First-principles data

| Crystal | Symmetry | Theory | Mean nearest-neighbour (NN) distance of iridium for a coordination number of 6 [Å] |
|---|---|---|---|
| IrRuO$_{4}$ | #65 | DFT (PBE) | 2.000 |